Calculations on Ba2BiNbO6 (P-1) with GGA-PBEsol yield a formation energy of -2.60 eV per atom.

With GGA-PBEsol, we obtain for Na2SiMoN4 (I-4) (remark: without LO-TO splitting) a top zone-centre optical mode of 1017 1/cm.

With HSE06, we obtain for RbK2Cu3Sb2 (R-3m) a mean atomic volume of 29.9 Å3/atom.

Calculations on orthorhombic lanthanum lutetium oxide with r²SCAN yield a conduction-band effective mass of 2.15 m0.

Calculations on Hf3PdCoPtAl3 (P-6) with LAK yield a DOS near EF (about ±0.2 eV) of 0.384 states/eV per atom.

With DSH, we obtain for C4H8N2O2Se (P-1) (-1.5% uniaxial strain along [010]) a calculated band-gap energy of 4.94 eV.

With GGA-PBEsol, we obtain for Mg2CuGaSe4 (Ama2) a ΔE relative to the I-42m configuration of 21.53 meV per atom.

Calculations on C3H5AuFN (P2_1/m) with r²SCAN+D3(BJ) yield a mean atomic volume of 10.3 Å3/atom.

With GGA-PBEsol, we obtain for LiCa2AlSe4 (I-4) a static relative permittivity of 7.4.

With SCAN, we obtain for Rb2PbI4 (C2/m) (remark: doubtful: it includes the strain energy of another functional's geometry) a formation energy of -1.41 eV per atom.

Calculations on AlB2-type TaB2 (P6/mmm) with BLYP yield a lowest ω_opt(Γ) (< 0 if imaginary) of 352.1 1/cm.

Calculations on orthorhombic MnAl6 (-2.4% uniaxial strain along [010], other dimensions held) with r²SCAN+rVV10 yield a DOS near EF (about ±0.4 eV) of 0.291 states/eV per atom, a strain energy of 6.453 meV per atom and a uniaxial stress σ (positive in tension) of -5.898 GPa.

With GGA-PBEsol, we obtain for Hf8Ru3Pd (P4/mmm) a stiffness matrix element C44 of 79.73 GPa, a Poisson's ratio νH in the Hill approximation of 0.299, a speed of sound (longitudinal, polycrystalline) of 4.280 km s⁻¹, a transverse sound velocity vt of the polycrystalline aggregate of 2.293 km s⁻¹ and a θD from elastic constants of 290.0 K.

With GGA-PBEsol, we obtain for CsKUBr6 (F-43m) (+1% biaxial strain in the (111) plane) (remark: doubtful) a calculated band-gap energy of 0.00 eV.

With HSE06, we obtain for Ag3In2 (C2/m) a DOS near EF (about ±0.2 eV) of 0.239 states/eV per atom.

Calculations on In2Ga2SbTe3 (Imm2) with GGA-PBEsol yield a mean atomic volume of 26.4 Å3/atom.

Calculations on C16H22Br6F2N2Si (P-1) with SevenNet-l3i5+D3(BJ) (machine-learned potential) yield a compression modulus of 11 GPa.

With SevenNet-l3i5 (machine-learned potential), we obtain for Cs2LiCrF6 (P-3m1) a stiffness matrix element C44 of 1.88 GPa, a Poisson's ratio νH in the Hill approximation of 0.353, a speed of sound (longitudinal, polycrystalline) of 2.747 km s⁻¹, a transverse sound velocity vt of the polycrystalline aggregate of 1.311 km s⁻¹ and a θD from elastic constants of 167.0 K.

With MACE-MPA-0 (machine-learned potential), we obtain for Y6In2N (Fm-3m) a speed of sound (longitudinal, polycrystalline) of 4.381 km s⁻¹, a transverse sound velocity vt of the polycrystalline aggregate of 2.501 km s⁻¹ and a θD from elastic constants of 280.4 K.

Calculations on Ti2W10Al3Cu (Fmm2) with r²SCAN+D3(BJ)-ATM yield a DOS near EF (about ±0.4 eV) of 0.739 states/eV per atom.

With mTASK, we obtain for CdAt2 (I-42d) a calculated band-gap energy of 3.36 eV.

With SCAN+rVV10, we obtain for NbW4Mo5 (P4/mmm) (-2% uniaxial strain along [001]) a calculated band-gap energy of 0.00 eV.

With r²SCAN, we obtain for BePb3S3Se (Pmmm) a volumetric mass density of 6.925 g/cm^3, a mean nearest-neighbour (NN) spacing of 2.688 Å, a length of lattice vector a of 3.818 Å, a b-axis length of 5.894 Å, a cell length c of 8.586 Å and an average Be-site bond length (6 nearest neighbors) of 2.622 Å.

Calculations on MnPt9Au2 (P4/mmm) (+1.5% biaxial strain in the (100) plane, other dimensions held) with r²SCAN yield a DOS near EF (about ±0.4 eV) of 0.840 states/eV per atom, a spin polarization ratio near the Fermi energy of 1.65 % and a highest spin magnetic moment among all atomic sites of 4.171 Bohr magnetons.

With HSE06, we obtain for niobium gallium carbide MAX phase (+1% uniaxial strain along [0001]) a mean atomic volume of 14.3 Å3/atom.

Calculations on W4MoGe3 (I4/mcm) with GGA-PBEsol yield a lowest ω_opt(Γ) (< 0 if imaginary) of 82.97 1/cm.

With GGA-PBEsol, we obtain for TiIn2AlO6 (R3) (+1% biaxial strain in the (0001) plane) a mean atomic volume of 11.0 Å3/atom.

Calculations on Ba2CuP2 (Cmc2_1) with r²SCAN yield a mean atomic volume of 29.5 Å3/atom.

Calculations on D022 VAl3 (I4/mmm) (-1% biaxial strain in the (110) plane) with LDA yield a mean atomic volume of 13.8 Å3/atom.

With HSE06, we obtain for MgMnSe2 (P-4m2) a highest spin magnetic moment among all atomic sites of 4.492 Bohr magnetons.

Calculations on MgHg4Zn2Te7 (Imm2) with MACE-MPA-0 (machine-learned potential) (remark: without LO-TO splitting) yield a top zone-centre optical mode of 243 1/cm.

Calculations on Pd4Mn5 (Immm) with r²SCAN (remark: not the ground state; doubtful: it relaxed to a cell whose proportions differ from the given one's by over 8%) yield a speed of sound (longitudinal, polycrystalline) of 4.364 km s⁻¹, a transverse sound velocity vt of the polycrystalline aggregate of 1.991 km s⁻¹ and a θD from elastic constants of 269.9 K.